Simulation summary

Task: estimate the PBEsol on HSE06 geometries result for Ta_{Ga} in zinc-blende GaAs [F-43m] (spin-1/2 center with net charge +1 and nearly D2d geometry).
Answer: integrated spin density summed over all As sites 0.13 electrons, integrated spin density summed over all Ga sites 0.17 electrons and integrated spin density summed over all Ta sites 0.70 electrons